{"formula": "BAs", "sg": "P63/mmc", "xc": "GFN1-xTB (tight binding)", "remark": "doubtful: it relaxed to a cell whose proportions differ from the given one's by over 8%", "mean density of states in a window of roughly ±0.2 eV centred on EF [states/eV per atom]": 0.406, "avg. Fermi velocity vF [10⁵ m/s]": 10.03, "relative energy vs. the sphalerite-type polymorph [meV per atom]": 992.8}
{"formula": "GaInS2", "case": "nanosheet, biaxially strained in plane by -3%", "xc": "PBEsol+SOC", "remark": "doubtful", "VBM depth below vacuum [eV]": 6.42}
{"formula": "As3In6NP2", "sg": "P31m, No. 157", "xc": "GGA-PBE", "lowest q = 0 optical phonon frequency ν_opt (minus sign if imaginary) [cm-1]": 47.13}
{"formula": "4H-GeC", "sg": "P63mc", "case": "-2% biaxial strain in the (0001) plane", "xc": "r²SCAN", "hole effective mass mh* harmonically averaged over directions [m0]": 0.445, "E_strain [meV per atom]": 16.12, "average in-plane stress (tensile positive) [GPa]": -11.22}